Simulation summary

CH3CH2OH* dissociation to CH2CH2OH* + H* on F/Mo(110) with 10.7 F atoms/nm², in-plane cell area 1.12 nm² / RPBE//rev-vdW-DF2 (remark: the layer has a lower arrangement that the search missed; the layer rearranges into a higher form than its reference, and a lower one may exist; any barrier to entering the layer is left out) / transition-state energy referenced to the vapour-phase reactant: 0.87 eV
reaction Rh(EtCp)(CO)2* + H* → Rh(CO)2* + EtCpH* on Rh(111), EtCpH: 1-ethylcyclopentadiene / r²SCAN+rVV10//rev-vdW-DF2 (remark: this method puts whole depositions too far uphill; the slab's lower magnetic state isn't used) / reaction energy with each species adsorbed separately: -0.25 eV
Sb (single atom) / free-standing pristine 1L InSe / r²SCAN+rVV10 (remark: this method missed its lab check) / binding energy at the most stable site, relative to the free atom (positive = bound): 0.23 eV / saddle-point energy for permeation relative to the free atom: 0.96 eV / energy change on moving one Sb atom from the bulk to its most stable site: 2.56 eV / formation energy of the pass-through transition state, referenced to bulk Sb: 3.75 eV
Ta(NH2)F_ad on N-term. ε-TaN(10-11) / rev-vdW-DF2 / adsorbate net charge from Bader charge analysis: 0.53 e / work function change upon adsorption at one adsorbate per 1.12 nm²: 0.03 eV / highest harmonic vibrational frequency of the adsorbate: 3417 cm^-1
Pca2_1 Hf0.5Zr0.5O2(111) ferroelectric capacitor with Pt(111) electrodes under short-circuit boundary conditions, 4 cation planes thick, ordered alloy, fcc Pt strained to fit the film, abrupt single-domain model, polarization counted from cubic fluorite, at the interface that the polarization points toward / r²SCAN+rVV10 (remark: not checked against measurements; an electrode reconstructed) / film–electrode spacing, measured from the outermost cations to the first electrode plane: 2.78 Å / out-of-plane buckling of the electrode's atomic layer adjacent to the film: 0.31 Å / areal charge density σ of the nearer electrode half from Bader analysis: -1.71 e/nm² / mean Bader charge q_Bader of the film's outermost O: -1.24 e / maximum vertical offset Δz of the film's O from its outermost cations (positive toward the electrode): 0.83 Å
N_O in amorphous In-Ga-Zn-O (In:Ga:Zn = 2:1:1), O site with d(O–Ga) = 1.79 Å, d(O–Zn) = 1.93 Å, d(O–In) = 2.08 Å in the defect-free cell / HISS (remark: a learned potential made the glass; not checked against measurements, and a related check on crystals missed; a single hole may be bound too weakly; one site in one model) / effective U of the defect: 1.04 eV
the aqueous conversion of [Y(C2H4NO2)(H2O)6]²⁺ (dodecahedral, singlet, ligand bound by 1 amine N and 1 carboxyl O) to [Y(C2H5NO2)(OH)(H2O)7]²⁺ (capped square antiprismatic, singlet, ligand bound by 1 carboxyl O, protonated at amine N), balanced by liquid water; ligand, in any protonation state: glycinate / LC-ωPBE-D3(BJ)/SMD//B3LYP-D4 with no outer waters (remark: not checked against measurements) / standard Gibbs free energy change at 25 °C: 41.5 kJ mol⁻¹
corundum (aluminum(III) oxide), interstitial nitrogen atom, +2 charge state, S = 1/2, symmetry close to C1 / PBEsol on HSE06 geometries (remark: a lower, rearranged state exists) / net unpaired spin on all aluminum atoms combined: 0.04 electrons / net unpaired spin on all nitrogen atoms combined: 0.60 electrons / net unpaired spin on all oxygen atoms combined: 0.36 electrons
cobaltosic oxide (Fd-3m) / r²SCAN+rVV10//rev-vdW-DF2 (remark: open d shells are described poorly without a U; only collinear orders in a small cell were searched) / total magnetic moment per formula unit: 0.00 μ_B / max. atomic moment: 2.52 μ_B [experiment: ordered moment 3.25 μB (for Co, 4.2 K, Co2+ site)]
W5Si3 (I4/mcm), Si on W's site paired with one W vacancy / PBEsol + transition-state theory with r²SCAN vibrations (remark: the same calculation in r2SCAN missed its lab check on diffusion in compounds; a lower path may exist) / log10 of the defect diffusivity in the basal plane in cm²/s at 300 °C: -34.4
amorphous In-Ga-Zn oxide (In:Ga:Zn = 2:1:3), O atom (bonded to 1 In, 1 Ga and 2 Zn; 3.46 Å from the defect) at an O vacancy holding one H (charge +1; as H on metal; the missing O was bonded to 1 In, 1 Ga and 2 Zn; nearest metals Ga at 1.8 Å, Zn at 2.0 Å, Zn at 2.4 Å, In at 2.6 Å and Zn at 3.5 Å) / r²SCAN (remark: not checked against measurements; a learned potential made the glass; without the cell's charged background, about 0.2 eV higher per unit of positive charge; with the core hole its sign may differ) / initial-state contribution to the O 1s binding energy shift from the average over O atoms in the defect-free film: 0.39 eV / initial-state O 1s core-level binding energy shift relative to the same atom in the defect-free structure: 0.19 eV
gaseous AlCl2(dmae), name: dichloro(2-dimethylaminoethoxo)aluminium / ωB97M-V without VV10//ωB97X-D3(BJ) / μ: 6.77 D